| Formula | Symmetry | Theory | one-dimensional rms displacement of Ba atoms at 0 K [Å] | one-dimensional rms displacement of Be atoms at 0 K [Å] | one-dimensional rms displacement of P atoms at 0 K [Å] | one-dimensional rms displacement of O atoms at 0 K [Å] | one-dimensional rms displacement of F atoms at 0 K [Å] |
|---|---|---|---|---|---|---|---|
| BaBe(PO4)F | Cc | DFT-r2SCAN | 0.039 | 0.059 | 0.041 | 0.058 | 0.064 |